DFT results

According to r2SCAN meta-GGA, La2O3 (Pbcn) has a static relative permittivity of 26.0. In experiments on La2O3 (P-3m1), the static permittivity is 30 (approximate value).